Formula & Case & Method & Remark & Result \\
\hline
otherwise hydrogen-covered silicon (001)-(2×1) surface & reaction SbH3(g) → SbH2* + H* (dissociative adsorption) at the two atoms of one dimer (bare Si and bare Si), A = 2.36 nm² per surface cell & HSE06-D3(BJ)//r²SCAN+rVV10 with a ωB97M-V cluster correction & not checked against measurements & adsorption energy prior to reaction, negative for binding -0.88 eV; E$_{rxn}$ (product vs. separated reactants) -2.87 eV \\
Si$_{0.5}$Ge$_{0.5}$(100) (2×1) reconstruction with one H on each atom of the dimers & etch step (*Ge)2(*SiH)GeH + HF(g) → (*Ge)(*SiH)GeHF + *GeH (HF breaking the Ge-Ge back bond), surface area of 1.22 nm² per cell & r²SCAN+rVV10 & not checked against measurements; one random arrangement of the alloy & pre-reaction adsorption energy, negative for a bound state -0.23 eV; product energy with respect to the separated reactants 0.30 eV \\
OH-terminated a-SiO$_{2}$, 4.1 OH/nm² & etch step (*O)2SiF(OH) + HF(g) → (*O)2SiF2 + H2O(g) (HF replacing OH), bonded neighbors of one Si in the initial state: F (1.59 Å), O (1.59 Å), O (1.61 Å), O (1.63 Å), lateral cell area 1.45 nm² & rev-vdW-DF2//r²SCAN+rVV10 & not checked against measurements; one patch of a glass that a learned potential made; one site of one small amorphous model; the reference surface relaxed to a lower form; the surface is metastable, as it has a lower form & pre-reaction adsorption energy, negative for a bound state -0.46 eV; reaction energy at infinite separation of both reactants and products -0.20 eV; ΔE from separated reactants to adsorbed products, prior to desorption -0.46 eV; desorption energy (E$_{des}$) of the gas-phase product 0.26 eV \\